{"formula": "NaLaGa4S8", "sg": "Fddd", "case": "N substituting for S, 32h site at (0.0, 0.34, 0.5)", "xc": "HSE06", "(0/-1) charge transition level above the VBM [eV]": 1.04, "(0/-1) charge transition level below the CBM [eV]": 2.18}